Computed values

Sc<sub>2</sub>N in R-3m, no. 166
functional: PBEsol
volume: 16 Å³/atom